crystal	space group	method	result
zincblende germanium carbide	-	r²SCAN	formation energy 0.39 eV per atom
tetragonal ZnSi3C2N2	P-4m2	r²SCAN	theoretical least direct gap 2.42 eV
cubic MgTi3N4	Pm-3m	r²SCAN	theoretical band gap 0.00 eV
TiNiAl2	Cmcm	r2SCAN+rVV10	mean energy of a set of vacancies 1.64 eV